Calculated properties

With LC-ωPBE-D3(BJ)/SMD//B3LYP-D4, we obtain for Ge–N bond cleavage in Ge(OH)3-NHGe(OH)3 (a cluster model of the oxidized germanium nitride surface) by F⁻ in aqueous solution (3 further explicit waters, etchant at 1 mol/L, associative path) (remark: this method missed its lab check) a Gibbs energy of the reactant complex relative to the separated reactants (25 °C) of 17.8 kJ/mol, a Gibbs energy of the first transition state relative to the separated reactants (Ge-F forms, 25 °C) of 28.1 kJ/mol, a Gibbs energy of the first intermediate relative to the separated reactants (adduct, 25 °C) of 12.9 kJ/mol, a Gibbs energy of the second transition state relative to the separated reactants (H transfer, 25 °C) of 57.7 kJ/mol, a Gibbs energy of the second intermediate relative to the separated reactants (adduct, 25 °C) of 28.4 kJ/mol and a Gibbs energy of the third intermediate relative to the separated reactants (adduct, 25 °C) of 38.9 kJ/mol.